crystal; space group; functional; remark; result
monoclinic ZrRuP2; C2/m, monoclinic; r2SCAN+rVV10; -; formation energy -0.83 eV/atom
monoclinic Ga5Ge2; C2/m, monoclinic; r²SCAN; -; formation energy 0.02 eV/atom
CaLaIn4; Imm2; the RPA on formation and cohesion (on r2SCAN's orbitals); from fcc In; formation energy by the RPA -0.49 eV per atom
rhombohedral BaCaZr2O6; R3, rhombohedral; HSE06; -; calculated band gap 5.42 eV
rhombohedral CsBiTe2; R-3m, rhombohedral; HSE06; -; calculated band gap 1.59 eV
VFe4Co3Be16; P-43m; r²SCAN; -; "largest atomic moment 2.54 μB; magnetisation 0.69 T; size of the spin polarisation at Fermi level 21 %"
orthorhombic GdRuO3; Cmcm, orthorhombic; r²SCAN; -; "density 8.88 g/cm³; energy above competing phases 72 meV/atom; cohesive energy 6.14 eV/atom"
trigonal BaSn2S2; P-3m1, trigonal; r2SCAN+rVV10; -; "shear modulus 15 GPa; Young's modulus 40 GPa"
PbTiO2; P2/c; r2SCAN+U+rVV10; -; calculated band gap 0.00 eV
monoclinic La2BiS5; P2_1, monoclinic; r2SCAN+rVV10; -; "density 5.65 g/cm³; energy above competing phases 52 meV/atom; cohesive energy 5.01 eV/atom"
orthorhombic AlCrO4F; Cmc2_1, orthorhombic; r2SCAN+rVV10; -; formation energy -2.54 eV/atom
orthorhombic SnGe2; Cmc2_1, orthorhombic; r²SCAN; -; formation energy 0.05 eV/atom
monoclinic ZnGeSb2; P2_1/m, monoclinic; r2SCAN+rVV10; -; net magnetic moment 0.00 μB/atom
orthorhombic LiCuVO4; -; r²SCAN; -; bulk modulus 103 GPa
Sr2Al2O5; P-1; r²SCAN; -; net magnetic moment 0.00 μB/atom
monoclinic YAg2O4; C2/c, monoclinic; r²SCAN; -; lead of the best altermagnetic order over the best other -2.9 meV per magnetic atom